Computed values

| formula | space group | case | functional | remark | result |
|---|---|---|---|---|---|
| cubic indium(III) arsenide (InAs) | F-43m | 90° Shockley partial dislocation, Burgers vector 1/6⟨112⟩, line along ⟨110⟩, glide plane (111), core structure: glide set, with the double-period reconstruction, dipole array with cores 21 Å apart | r2SCAN | not checked against measurements; a filled level lies in the conduction band, which a lone core would probably empty | dislocation core energy per unit length (core radius rc = b), average of the As and In cores 0.164 eV/Å; average line energy of the As- and In-terminated dislocation cores, sum of core, elastic strain and fault terms 0.437 eV/Å |
| cubic aluminium antimonide (AlSb) | F-43m | 90° Shockley partial dislocation, Burgers vector 1/6⟨112⟩, line along ⟨110⟩, glide plane (111), core structure: glide set, with the double-period reconstruction, dipole array with cores 21 Å apart | r2SCAN | not checked against measurements | dislocation core energy per unit length (core radius rc = b), average of the Al and Sb cores 0.158 eV/Å; average line energy of the Al- and Sb-terminated dislocation cores, sum of core, elastic strain and fault terms 0.461 eV/Å; coefficient of ln(R/rc) in the elastic energy per unit length 0.138 eV/Å; dislocation excess volume per unit length (average of Al and Sb cores) 0.1 Å³/Å |
| hexagonal titanium (Ti) | P6_3/mmc | prismatic edge ⟨a⟩ dislocation, Burgers vector 1/3⟨11-20⟩, line along [0001], glide plane (1-100), dipole array with cores 23 Å apart | PBEsol | not checked against measurements; includes a splitting whose width the cell sets | dislocation core energy per unit length (core radius rc = b) 0.298 eV/Å |
| cubic boron monophosphide (BP) | F-43m | 30° Shockley partial dislocation, Burgers vector 1/6⟨112⟩, line along ⟨110⟩, glide plane (111), core structure: shuffle set, without the glide set's core column, dipole array with cores 15 Å apart | r2SCAN | not checked against measurements | dislocation core energy per unit length (core radius rc = b), average of the B and P cores 0.946 eV/Å; average line energy of the B- and P-terminated dislocation cores, sum of core, elastic strain and fault terms 1.501 eV/Å; coefficient of ln(R/rc) in the elastic energy per unit length 0.300 eV/Å; dislocation excess volume per unit length (average of B and P cores) 3.0 Å³/Å |
| hexagonal zinc(II) oxide (ZnO) | P6_3mc | c-type threading dislocation, Burgers vector [0001], line along [0001], lowest core structure found, dipole array with cores 19 Å apart | r2SCAN | not checked against measurements; the double 6 ring is named only for its starting structure | dislocation core energy per unit length (core radius rc = b) 1.325 eV/Å; E_core + Eel per unit length of dislocation 1.690 eV/Å; coefficient of ln(R/rc) in the elastic energy per unit length 0.518 eV/Å; dislocation excess volume per unit length -2.3 Å³/Å |
| cubic zinc(II) selenide (ZnSe) | F-43m | 90° Shockley partial dislocation, Burgers vector 1/6⟨112⟩, line along ⟨110⟩, glide plane (111), lowest core structure found, dipole array with cores 19 Å apart | r2SCAN | not checked against measurements; a split core, whose energy depends on the cell | dislocation core energy per unit length (core radius rc = b), average of the Se and Zn cores 0.262 eV/Å; average line energy of the Se- and Zn-terminated dislocation cores, sum of core, elastic strain and fault terms 0.506 eV/Å |
| hexagonal gallium(III) nitride (GaN) | P6_3mc | undissociated basal screw dislocation, Burgers vector 1/3⟨11-20⟩, line along ⟨11-20⟩, core structure: shuffle set, in the middle of a six-membered ring, dipole array with cores 16 Å apart | r2SCAN | not checked against measurements | dislocation core energy per unit length (core radius rc = b) 0.797 eV/Å; E_core + Eel per unit length of dislocation 1.354 eV/Å; coefficient of ln(R/rc) in the elastic energy per unit length 0.536 eV/Å; dislocation excess volume per unit length 0.7 Å³/Å |
| cubic germanium (Ge) | Fd-3m | 90° Shockley partial dislocation, Burgers vector 1/6⟨112⟩, line along ⟨110⟩, glide plane (111), core structure: glide set, with the single-period reconstruction, dipole array with cores 20 Å apart | r2SCAN | not checked against measurements | dislocation core energy per unit length (core radius rc = b) 0.105 eV/Å; E_core + Eel + ESF per unit length of dislocation 0.528 eV/Å; coefficient of ln(R/rc) in the elastic energy per unit length 0.182 eV/Å; dislocation excess volume per unit length 0.4 Å³/Å |
| cubic vanadium metal (V) | Im-3m | 1/2⟨111⟩ dislocation of screw character, Burgers vector 1/2⟨111⟩, line along ⟨111⟩, dipole array with cores 22 Å apart | PBEsol | not checked against measurements | dislocation core energy per unit length (core radius rc = b) 0.130 eV/Å; E_core + Eel per unit length of dislocation 0.365 eV/Å; coefficient of ln(R/rc) in the elastic energy per unit length 0.147 eV/Å; dislocation excess volume per unit length 0.6 Å³/Å |
| cubic niobium metal (Nb) | Im-3m | edge dislocation with Burgers vector 1/2⟨111⟩, Burgers vector 1/2⟨111⟩, line along ⟨112⟩, glide plane (110), dipole array with cores 25 Å apart | PBEsol | not checked against measurements | dislocation core energy per unit length (core radius rc = b) 0.415 eV/Å; E_core + Eel per unit length of dislocation 0.649 eV/Å; coefficient of ln(R/rc) in the elastic energy per unit length 0.170 eV/Å; dislocation excess volume per unit length 1.6 Å³/Å |
| cubic gallium(III) antimonide (GaSb) | F-43m | 90° Shockley partial dislocation, Burgers vector 1/6⟨112⟩, line along ⟨110⟩, glide plane (111), core structure: glide set, with the double-period reconstruction, dipole array with cores 21 Å apart | r2SCAN | not checked against measurements | dislocation core energy per unit length (core radius rc = b), average of the Ga and Sb cores 0.105 eV/Å; average line energy of the Ga- and Sb-terminated dislocation cores, sum of core, elastic strain and fault terms 0.424 eV/Å; coefficient of ln(R/rc) in the elastic energy per unit length 0.142 eV/Å; dislocation excess volume per unit length (average of Ga and Sb cores) 0.7 Å³/Å |